According to r2SCAN, MgMn2Se4 (space group Fd-3m) (remark: metallic, and in good metals electrons carry most of the heat) has a bulk-to-shear modulus ratio of 5.97, a speed of sound (longitudinal) of 4.00 km s⁻¹, a v_t of 1.48 km s⁻¹, a Debye velocity of 1.68 km s⁻¹, a Debye temperature θ_D of 176 K and a minimum lattice thermal conductivity of 0.48 W m⁻¹ K⁻¹. At the r2SCAN level, hexagonal CrFeIr6 (space group P-6m2) shows a heat of formation of -0.14 eV/atom. At the r2SCAN+U+rVV10 level, ScCrCl6 (space group C2) shows an average electron effective mass of 6.60 m_0. At the r2SCAN level, AgSeF6 (space group Fm-3m) shows a λ_dip (reflectance) of 450 nm and a reflectivity at the dip of 0.0 %. According to r2SCAN, orthorhombic CoBiSb (space group Pmn2_1) has a real dielectric function ε_1(633 nm) of 15 and an imaginary dielectric function ε_2(633 nm) of 30. At the r2SCAN level, tetragonal EuNi2P2 (space group I4/mmm) shows a V_zz(Eu) of -1.76 ×10²¹ V/m², a η of the EFG at Eu of 0.00, a magnitude of the Eu quadrupole coupling constant of 38.5 MHz, a highest pure quadrupole resonance frequency of europium of 11.5 MHz, a V_zz(Ni) of 1.39 ×10²¹ V/m² and a η of the EFG at Ni of 0.00. According to r2SCAN+rVV10, triclinic Cs8CmO6 (space group P-1) has an average electron effective mass of 8.00 m_0. At the r2SCAN+SOC level, orthorhombic sodium plumbite (space group Pbcn) shows a valence-band spin splitting Δ_v of 0.00 meV, a linear-in-k valence-band spin-splitting parameter of 0.00 eV Å, a spin-orbit-induced spin splitting in the conduction band of 0.00 meV and a spin-splitting parameter α of the conduction band of 0.00 eV Å. At the r2SCAN level, hexagonal TiRhSn (space group P-62m) shows a free-carrier plasma frequency of 1.38 eV, a v_F,rms of 1.93 ×10⁵ m/s, a product of electrical resistivity ρ and carrier mean free path λ of 55.2 ×10⁻¹⁶ Ω m², a plasma frequency along the direction where it is lowest of 0.82 eV, an ω_p,max of 2.09 eV and a resistivity–mean free path product along the best axis of 26.6 ×10⁻¹⁶ Ω m². According to r2SCAN, hexagonal Sc6CoAs2 (space group P-62m) has an unscreened free-electron (Drude) plasma energy of 2.05 eV, a minimum Drude plasma frequency over polarization directions of 1.39 eV, a lowest bulk plasmon energy of 15.71 eV, a solar absorptivity of the opaque material of 52 %, a visible light transmittance of a 10 nm film of 32 % and a width of the energy range where the principal components of Re ε differ in sign of 0.00 eV. At the r2SCAN level, VPt2Al4 (space group R-3m) shows an average interband dielectric loss factor ε″ over the 800–2500 nm band of 22. Experimentally, CuCl (F-43m) has a hole mass of 2 m_e. According to r2SCAN, zinc-blende CuCl (space group F-43m) has an electron DOS mass m_de of 0.28 m_0, an effective DOS N_c (T = 300 K) of 3.8e+18 cm^-3, a m_h* of 1.7 m_0, a hole DOS mass m_dh of 4.6 m_0, a N_v at 300 K of 2.5e+20 cm^-3 and an energy offset between the first and second valence bands of 0.00 eV.